Simulation summary

(101) surface of α-cristobalite SiO2 with a single-silanol density of 4.9 nm⁻², etch step (*O)2(*S)SiF + CH3F(g) → (*O)2SiF2 + *S(CH3) (CH3F breaking the Si-S back bond; S in place of one of the site's O neighbours), periodic slab with a lateral area of 1.63 nm² by RPBE//r2SCAN+rVV10 (remark: r2SCAN+rVV10 missed its lab check on barriers) -> activation energy from the adsorbed state 1.79 eV, barrier height relative to the separated reactants 1.76 eV
Si(100)-(2×1) surface with every surface dimer terminated by one Cl per atom, etch step H(g) → H (on its neighbour Si), with the surface's Si-Si parted (the first reaction of H• near the Si-Si back bond of (*Si)2(*SiCl)SiCl), lateral cell area of 1.18 nm² by HSE06-D3(BJ)//r2SCAN+rVV10 with a CCSD(T) cluster correction (remark: this method missed its lab check on barriers; a lower path may exist; another bond may react more easily; semilocal DFT tends to lower or remove radicals' barriers; the saddle may be that of another motion) -> activation energy from the adsorbed state 0.06 eV, TS energy relative to separated reactants 0.04 eV, reverse activation energy 0.88 eV, max_(i<j) (E_j − E_i) along the reaction path 0.06 eV